Simulation summary

* ZnCu$_{2}$SiTe$_{2}$Se$_{2}$ in No. 1: LDA (remark: doubtful: it includes the strain energy of another functional's geometry) E$_{f}$ -0.1 eV atom⁻¹
* NbCl3Br in C2/m: rev-vdW-DF2 bulk elastic modulus 18 GPa
* Zn$_{6}$CdSe$_{3}$Te$_{4}$ in No. 8, Bi$_\text{Te}$ center (site 2 of 4), substituted fraction x = 1/12: r²SCAN a 7.296 Å, length of lattice vector b 4.214 Å, cell parameter along the c axis 24.60 Å, doped-site bond distance d$_{avg}$, averaged over the 4 nearest neighbours 2.752 Å, volume change per atom 0.052 %
* Cu$_{2}$CsCl$_{2}$I in No. 11, neutral I$_\text{i}$ center, 24-atom supercell, referenced to the pure elements: r2SCAN+D3(BJ) (remark: doubtful: it includes the strain energy of another functional's geometry) energy of formation 0.9 eV
* Co$_{2}$CrW in No. 123, Ta$_\text{W}$ center, substituted fraction x = 1/8: PBEsol substitution energy -0.3 eV
* Ag$_{9}$CuTi$_{17}$ in No. 107: r²SCAN DOS within ~0.4 eV of E$_{F}$ 0.727 states/eV per atom
* B1 KBr (001), 19.7 Å thick: PBEsol E$_{vac}$ − E$_{CBM}$ 1.7 eV [lab value: KBr (Fm-3m): electron affinity 0.5 eV (single crystal, from Ag vacuum threshold minus Ag contact barrier, internal photoemission threshold)]
* MgV2O2F6 in C2, neutral O interstitial, 33-atom cell: r²SCAN largest displacement of a host atom 1.089 Å
* Bi$_{5}$Pb$_{2}$Ba$_{4}$ in No. 10: HISS calculated electronic band gap 0.0 eV
* ordered Cs$_{0.25}$Rb$_{0.25}$K$_{0.5}$Cl in No. 10, neutral Rb$_\text{Cs}$ center, supercell size: 32 atoms: HISS calculated widest band gap in the vicinity of the Fermi level 6.891 eV, calculated HOMO-LUMO gap 6.891 eV
* AlB$_{2}$N$_{2}$P (100) in No. 119, 5.9 Å thick: r2SCAN+D3(BJ)-ATM (remark: doubtful: the cells may differ in a second way, such as a distortion that only some of them made, so their differences needn't come from the stated change) surface energy γ 1.1 J/m2
* Cs$_{2}$GeCl$_{5}$Br (100) in No. 107, 14.7 Å thick: HSE06 mean nearest-neighbour (NN) spacing 2.620 Å, geometric slab thickness excluding atomic radii 14.41 Å, smallest interatomic separation 2.276 Å
* Sr2Pd2Ga in Fdd2: r²SCAN (remark: doubtful: it includes the strain energy of another functional's geometry) E$_{f}$ -0.7 eV atom⁻¹
* Bi2Se3 in R-3c, neutral Bi-on-Se antisite, 30-atom cell: HSE06 (remark: doubtful: a missing or small moment may come from starting with too little spin, or none) calculated widest band gap in the vicinity of the Fermi level 0.775 eV, calculated HOMO-LUMO gap 0.000 eV, M$_{tot}$ per cell 0.000 μB, maximum local spin moment 0.000 μB [lab value: undoped Bi2Se3 (tetradymite, R-3m): band gap 0.27 eV (298 K)]
* TaNi3 in P63/mmc, V substituting for Ta, 1 in 6: GAM substitution energy 0.5 eV
* ordered Ta$_{0.5}$Nb$_{0.5}$C in No. 157, neutral Ta$_\text{i}$ center, supercell size: 36 atoms: r²SCAN largest displacement of a host atom 1.394 Å
* BiAuCa in No. 166, neutral V$_\text{Bi}$ center, supercell size: 24 atoms: vdW-DF3-opt1 DOS within ~0.4 eV of E$_{F}$ 0.223 states/eV per atom
* ordered Ta$_{0.8}$Nb$_{0.2}$Mo (110) in No. 123, 9.0 Å thick: HSEsol vacuum work function 4.8 eV
* NiV$_{2}$TiSi$_{2}$ (11-20) in No. 166, 7.4 Å thick: HSE06 vacuum work function 3.9 eV
* AgCuMgI$_{4}$ in No. 82: GFN1-xTB (tight binding) speed of sound (longitudinal, polycrystalline) 2.317 km/s, transverse elastic wave velocity in the polycrystal 1.304 km/s, Θ$_{D}$ (elastic) 132.3 K
* ordered In$_{0.25}$Al$_{0.75}$Sb (010) in No. 8, 4.4 Å thick: HSE06 calculated electronic band gap 2.0 eV
* Mo$_{8}$V$_{3}$Ti in No. 115: LDA DOS within ~0.4 eV of E$_{F}$ 1.236 states/eV per atom, electron spin polarization in an energy window around E$_{F}$ 5.79 %, maximum local spin moment 0.383 μB
* TlCsO$_{2}$ in No. 166: PBEsol m$_{e}$* 0.28 m₀
* HfTi3C2N2 in P4mm, (110) surface, 4.4 Å film: r²SCAN DOS within ~0.2 eV of E$_{F}$ 0.339 states/eV per atom
* RhV$_{15}$ in No. 221, W$_\text{V}$ center (site 4 of 4), substituted fraction x = 1/30: r2SCAN+SOC DOS within ~0.4 eV of E$_{F}$ 1.333 states/eV per atom
* TaNbNi in Fddd, (100) surface, 7.5 Å film: PBEsol surface energy γ 2.7 J/m2
* Pt$_{8}$Ta (001) in No. 139, 3.9 Å thick: r²SCAN vacuum work function 5.6 eV
* Ir$_{2}$WTi$_{3}$, (110) slab, approx. thickness: 9 Å, orientation: {110} (parent cubic basis), substitution: Rh for outermost Ir: OFR2 vacuum work function 4.4 eV
* Os$_{2}$Sm in No. 194: PBEsol net spin moment 1.7 μB per atom [lab value: saturation moment per atom 0.067 μB (MgZn2 type, 0 K)]
* Ni$_{5}$PtSe$_{8}$ in No. 119, neutral Se$_\text{i}$ center, supercell size: 28 atoms: r²SCAN DOS within ~0.4 eV of E$_{F}$ 0.610 states/eV per atom
* SnPd$_{6}$As in No. 12: SCAN+rVV10 DOS within ~0.4 eV of E$_{F}$ 0.497 states/eV per atom
* Sn$_{5}$PbTe$_{6}$ in No. 12, Sb$_\text{Te}$ center (site 1 of 2), substituted fraction x = 1/18: optPBE-vdW calculated HOMO-LUMO gap 0.000 eV